Computed values

At the r²SCAN on r²SCAN+rVV10 geometries level, a surface Al atom (bonded to 3 O, and to O of the adsorbate; 0.4 Å above the adsorbate-free surface's top heavy atom) beside intact adsorbed AlMe2(OiPr) on bare α-Al2O3(0001) (coverage 0.73 per nm²) (remark: at best metastable, as a reacted form is lower) shows a Bader atomic charge q(Al) in the electronic ground state of 2.48 e and a Bader charge of Al with the core hole (hole charge included) of 2.94 e.